First-principles data

Ge3S2Te3Se, sheet by rSCAN (remark: doubtful) -> workfunction 5.27 eV
MoS4W, sheet, on the lattice of WMoSe4 by HSE06@PBE -> calculated direct band gap 1.822 eV
O2Si (P6222, No. 180), +3% biaxial strain in the (11-20) plane, other dimensions held by BKS (force field) -> energy relative to the unstrained structure 29.11 meV/atom, direction-averaged in-plane stress σip (positive for tension) 10.72 GPa
Ni2OS (P4/mmm, No. 123) by PW91 (remark: doubtful) -> formation energy -0.27 eV/atom
Cd4Se3Te (P3m1) by DFT (PBE) -> formation energy -0.57 eV/atom
Mg4Pb4S7Se (Cm, No. 8), -0.5% biaxial strain in the (100) plane by DFT (PBEsol) -> average volume per atom 26.7 Å³/atom
Se2Sn (Ibam, No. 72), +1% uniaxial strain along [100] by DFT-LDA -> energy relative to the unstrained structure 0.116 meV/atom, uniaxial tensile stress (negative in compression) 0.167 GPa
Ge2Si (P3m1, No. 156), -0.75% uniaxial strain along [11-20] by Tersoff (force field) -> average volume per atom 21.6 Å³/atom